First-principles data

TlBC<sub>4</sub>N<sub>4</sub> (thallium tetracyanoborate) (I4<sub>1</sub>/a, No. 88), gap: G0W0, wavelength: 589, thickness: 500 / an independent-particle absorption spectrum (r2SCAN+rVV10, shifted to G0W0's gap) / calculated energy of the absorption threshold above the fundamental gap: 0.01 eV / optical constant n at 589 nm: 1.66 / birefringence at 589 nm: 0.021
Pr3Re2O9 (P-1), gap: HSE06, wavelength: 589, thickness: 500 / r²SCAN (remark: 4f levels left out) / calculated Kane parameter E<sub>p</sub> for the transition across the lowest direct bandgap: 0.05 eV
K<sub>16</sub>Na<sub>16</sub>PbO<sub>3</sub>(TeO<sub>3</sub>)<sub>15</sub> (P3, No. 143) / HSE / calculated SOC-corrected band gap: 3.55 eV
PrNiSi<sub>2</sub> (praseodymium nickel silicide) (Cmcm, No. 63), (111) facet, no spin / r²SCAN / E<sub>surf</sub>: 1.43 J/m²
intermetallic HfPdCu (I4mm, No. 107) / r²SCAN / average volume per atom: 15.9 Å3/atom
fresnoite-type Rb<sub>2</sub>V<sub>3</sub>O<sub>8</sub> (100) / r2SCAN+U / E<sub>surf</sub>: 0.63 J/m²
intermetallic Pt<sub>4</sub>Ag (0001) (R-3m, No. 166), sites: 2 / the study of adsorption in the RPA (on RPBE's orbitals and structures) / RPA energy of H at the top site relative to its most stable non-top site: 0.01 eV / RPA site-preference energy of CO (top minus best other site): -0.08 eV
intermetallic Pd<sub>3</sub>Bi (Pmma, No. 51) / r2SCAN+rVV10 / shear modulus: 33 GPa / Young's modulus: 92 GPa